AlInPd<sub>4</sub> in P2<sub>1</sub>/m by r2SCAN+rVV10 -> density 10.28 g/cm³, energy above competing phases 15 meV/atom, cohesive energy 4.72 eV/atom, states at Fermi level 0.39 per eV per atom
Ge<sub>15</sub>IrO<sub>48</sub>SbSn<sub>7</sub> in P1 by r2SCANh -> calculated band gap 1.8 eV
Br<sub>18</sub>Cs<sub>6</sub>InPb<sub>5</sub> in P-1 by GLLB-SC -> calculated band gap in GLLB-SC 0.97 eV
Al<sub>2</sub>HfNb in I4/mmm by r2SCAN -> volume 18 Å³/atom
Ba2SrTi2O7 in I4/mmm by r2SCAN -> net magnetic moment 0.0 μB/atom
MoNbS<sub>6</sub>Tc in P6<sub>3</sub>/m by r2SCAN+rVV10 -> volume 18 Å³/atom
Cl<sub>4</sub>CuLi<sub>2</sub> in Imma by r2SCAN+rVV10 -> volume 19 Å³/atom
Co<sub>3</sub>GaLu<sub>2</sub> in P6<sub>3</sub>/mmc by r2SCAN -> net magnetic moment 0.6 μB/atom
F<sub>2</sub>Mo<sub>2</sub>O<sub>5</sub> in P1 by r2SCAN+U+rVV10 -> calculated least direct gap 2.15 eV
half-Heusler TiPtGe in F-43m by r2SCAN+rVV10 -> shear modulus 68 GPa, Young's modulus 181 GPa
Ag<sub>3</sub>F<sub>6</sub>In in P2<sub>1</sub>/c by r2SCAN+rVV10 -> formation energy -1.8 eV/atom
HfMgO<sub>4</sub>Zn in P4<sub>1</sub>22 by r2SCAN+rVV10 -> shear modulus 75 GPa, Young's modulus 195 GPa
SmNi2As2 in P4/nmm by HSE06 (remark: 4f levels left out) -> calculated band gap 0.0 eV
LuNi<sub>5</sub> in P6/mmm by r2SCAN -> largest atomic moment 0.52 μB, magnetisation 0.29 T, size of the spin polarisation at Fermi level 52 %, lead of parallel spins over the best other order 26 meV per magnetic atom
O<sub>13</sub>V<sub>6</sub> in C2/m by r2SCAN -> shear modulus 74 GPa, Young's modulus 196 GPa
orthorhombic Y2W3O12 in Pbcn by HSE06 -> calculated band gap 6.2 eV